formula, case, method, remark, shortest bond length O-Mo [Å], longest bond length O-Mo [Å], bond length O-Hf (to the adsorbate) [Å]
"Mo(110), with half a layer of O in threefold hollows (2×1)", "surface O atom (bonded to 3 Mo, and to Hf of the adsorbate; 0.2 Å above the adsorbate-free surface's top heavy atom; one of 2 alike) beside reacted HfCp2Me2 (split into C11H13Hf (on O) and CH3 (on Mo)), coverage 0.89 per nm²", r2SCAN+rVV10, other products may be lower, 2.05, 2.20, 2.24